Calculations on ordered PbS₀.₈Se₀.₂ (I4/mmm, No. 139) with r²SCAN yield an a-axis length of 4.256 Å, a length of lattice vector c of 30.07 Å, a ρ of 7.579 g/cm³ and an average nearest-neighbor distance of 2.976 Å.